Simulation summary

Q: What does HISS give for an O dangling bond (backed by one Si) with added H near the interface of SiO2 on the polar faces of 4H-SiC (3.3 Å into the a-SiO2 from interface 1, (0001) Si face of 4H-SiC in contact with SiO2) (remark: one site in one model; shallow levels aren't counted; a lower structure may be missing)?
A: The q (stable for all EF in the 4H-SiC gap) is 0.00 e.